crystal, functional, result
"Fm-3m Pt(110) on P63/mmc Ti2AlN(10-10), fit 3", r²SCAN+rVV10, work of separation 4.67 J/m²; shortest distance across 2.20 Å; contact potential 1.37 eV
Mg2Si (110) (Fm-3m) deposited on La2Zr2O7 (110) (Fd-3m), r²SCAN+rVV10, work of separation 0.814 J/m²; shortest distance across 1.95 Å; interface dipole 1.12 eV
LaSF (001) (P4/nmm) deposited on MgO (100) (Fm-3m), r²SCAN+rVV10, work of separation 0.389 J/m²; shortest distance across 2.89 Å; interface dipole 0.0945 eV
SnSb2Te4 (0001) (R-3m) deposited on Pd3P2S8 (0001) (P-3m1), r²SCAN+rVV10, work of separation 0.0905 J/m²; shortest distance across 3.43 Å; interface dipole 0.0125 eV